{"compound": "zinc blende gallium(III) arsenide", "space_group": "F-43m", "system": "Ag_Ga, charge -1, spin 1/2, about C1 symmetry, nucleus: As with 4 Ga at 2.45 to 2.47 Å, 3.95 Å from the atom with the most spin", "method": "hybrid DFT (HSE06)", "remark": "sensitive to the k-mesh; the isotropic part lacks core polarization; in a test radical the isotropic part was over 25% off the all-electron value", "⁷⁵As isotropic hfcc [MHz]": 20.9, "axial hyperfine interaction parameter b for ⁷⁵As (where A∥ = a + 2b) [MHz]": 15.5}